DFT results

When a substitutional Au impurity at the Ga site (AuGa) in gallium arsenide (neutral charge state, spin magnetic moment 2 μ_B) is calculated with r²SCAN (remark: rough, as its electronic state depends on the k-points; sensitive to a small gap between the defect's levels), the bond-stretching force constant k between Au and its nearest As neighbor is 6.1 eV/Å² and the Au–As stretching force constant for the 2nd to 4th nearest As atoms is 4.3 eV/Å².